DFT results

AgSnBi in I4mm, (100) surface, 5.0 Å film | DFT-HSE06 (remark: doubtful: it includes the strain energy of another functional's geometry) | specific surface energy: 0.4 J m-2
SrRuPF in P4/nmm | PBEsol+DMFT | largest paramagnetic-state d-shell local moment at long times: 0.079 μB | largest instantaneous d-shell moment m_inst: 1.415 μB | quasiparticle mass enhancement: 1.095